## AlAs (F-43m) with Zn on 1.56% of the Al sites (3.4×10²⁰ cm⁻³), periodic array of neutral dopants, at the undoped r2SCAN lattice, no spin-orbit coupling
LAK on r2SCAN geometries results
remark: not checked against measurements
shift of the lowest VBM sublevel (doped − undoped): -0.260 eV
spectral weight (SW) of the lowest of the levels split from the top of the valence band: 14 %
dopant-induced energy shift of the second-lowest-lying state split from the valence-band edge: 0.088 eV
weight of the second-lowest split VBM level in the spectral function: 85 %

## GaN (P63mc) with Ca on 1.39% of the Ga sites (6.1×10²⁰ cm⁻³), periodic array of neutral dopants, at the undoped r2SCAN lattice, no spin-orbit coupling
r²SCAN results
remark: not checked against measurements; its carriers are neither clearly free nor bound; the valence band edge is ill-defined
dopant-induced shift ΔE of the lowest-lying sublevel of the minority-spin valence-band edge: -0.089 eV
spectral weight of the lowest VBM-derived level (minority spin): 32 %
ΔE_VBM (doped − undoped, 2nd-lowest sublevel, minority spin): 0.072 eV
host VBM character of the second-lowest VBM-derived minority-spin level: 64 %

## 2H-MoSe2 (P63/mmc) with Ru on 4.17% of the Mo sites (6.7×10²⁰ cm⁻³), bulk layered crystal, periodic array of neutral dopants, at the undoped r2SCAN+rVV10 lattice, site symmetry mm2, no spin-orbit coupling
LAK on r2SCAN+rVV10 geometries results
remark: not checked against measurements; another form is close in energy, and other methods may prefer it
shift of the lowest VBM sublevel (doped − undoped): -0.084 eV
spectral weight (SW) of the lowest of the levels split from the top of the valence band: 84 %
dopant-induced energy shift of the second-lowest-lying state split from the valence-band edge: 0.240 eV
weight of the second-lowest split VBM level in the spectral function: 12 %

## InGaZnO4 (space group R3m) doped with 3.1×10²¹ cm⁻³ I on 6.25% of the O sites, layered host with Ga and Zn in separate planes, neutral periodic dopants, site surrounded by 1 Ga and 3 Zn, undoped r2SCAN lattice kept, no SOC
HSE06 on r2SCAN geometries results
remark: not checked against measurements; the structure may be peculiar to so small a cell; its carriers are neither clearly free nor bound; the valence band edge is ill-defined
shift of the lowest VBM sublevel (doped − undoped): -0.403 eV
spectral weight (SW) of the lowest of the levels split from the top of the valence band: 19 %
dopant-induced energy shift of the second-lowest-lying state split from the valence-band edge: 0.367 eV
weight of the second-lowest split VBM level in the spectral function: 30 %

## 2H-WS2 (P63/mmc) with a substitutional C_S density of 7.7×10²⁰ cm⁻³ (2.08% of the S sublattice), periodically doped bulk layered solid, neutral dopants, cell held at the pristine r2SCAN+rVV10 size and shape, no spin-orbit interaction
HSE06 on r2SCAN+rVV10 geometries results
remark: not checked against measurements; the valence band edge is ill-defined
shift of the lowest VBM sublevel (doped − undoped): -0.249 eV
spectral weight (SW) of the lowest of the levels split from the top of the valence band: 71 %
dopant-induced energy shift of the second-lowest-lying state split from the valence-band edge: 0.799 eV
weight of the second-lowest split VBM level in the spectral function: 25 %

## O-doped 2H-MoSe2 (P63/mmc, 6.25% of Se sites substituted, 2.0×10²¹ cm⁻³), periodically doped bulk layered solid, neutral dopants, cell held at the pristine r2SCAN+rVV10 size and shape, no spin-orbit interaction
HSE06 on r2SCAN+rVV10 geometries results
remark: not checked against measurements
shift of the lowest VBM sublevel (doped − undoped): -0.696 eV
spectral weight (SW) of the lowest of the levels split from the top of the valence band: 9 %
dopant-induced energy shift of the second-lowest-lying state split from the valence-band edge: 0.153 eV
weight of the second-lowest split VBM level in the spectral function: 84 %

## Fd-3m diamond containing 2.8×10²¹ cm⁻³ of substitutional Tl (1.56% of all C sites), periodic charge-neutral doping, pristine r2SCAN lattice constants, SOC not included
LAK on r2SCAN geometries results
remark: not checked against measurements; the valence band edge is ill-defined
shift of the lowest majority-spin VBM-derived level upon doping: -0.691 eV
majority-spin spectral weight of the lowest VBM sublevel: 63 %
majority-spin VB edge shift (doped − undoped), second-lowest split level: 1.304 eV
share of the valence-band-edge spectral weight in its second-lowest split component (majority spin): 30 %

## cubic BN (F-43m) with Ge at 6.25% of the N positions and a dopant density of 5.3 × 10²¹ /cm³, neutral dopants in a periodic supercell, lattice constants fixed at the undoped r2SCAN values, -43m site symmetry, without SOC
LAK on r2SCAN geometries results
remark: not checked against measurements; another form is close in energy, and other methods may prefer it; its carriers are neither clearly free nor bound; the valence band edge is ill-defined
shift of the lowest majority-spin VBM-derived level upon doping: -0.784 eV
majority-spin spectral weight of the lowest VBM sublevel: 59 %
majority-spin VB edge shift (doped − undoped), second-lowest split level: 2.083 eV
share of the valence-band-edge spectral weight in its second-lowest split component (majority spin): 34 %

## 4H-SiC (space group P6₃mc) with 1.56% of the Si atoms replaced by In (7.6×10²⁰ cm⁻³), dopants: neutral and periodic, site: hexagonal, neighbors: 4 C, lattice: undoped r2SCAN, site symmetry: 3m, SOC: off
TASK on r2SCAN geometries results
remark: not checked against measurements; another form is close in energy, and other methods may prefer it; its carriers are neither clearly free nor bound; the valence band edge is ill-defined
dopant-induced shift ΔE of the lowest-lying sublevel of the minority-spin valence-band edge: -0.208 eV
spectral weight of the lowest VBM-derived level (minority spin): 39 %
ΔE_VBM (doped − undoped, 2nd-lowest sublevel, minority spin): 0.180 eV
host VBM character of the second-lowest VBM-derived minority-spin level: 59 %

## wurtzite CdS (P63mc) with an Ga-for-Cd substitution level of 1.39%, 2.8×10²⁰ per cm³, neutral dopants in a periodic supercell, lattice constants fixed at the undoped r2SCAN+rVV10 values, without SOC
LAK on r2SCAN geometries results
remark: not checked against measurements
shift of the lowest VBM sublevel (doped − undoped): -0.254 eV
spectral weight (SW) of the lowest of the levels split from the top of the valence band: 9 %
dopant-induced energy shift of the second-lowest-lying state split from the valence-band edge: 0.000 eV
weight of the second-lowest split VBM level in the spectral function: 88 %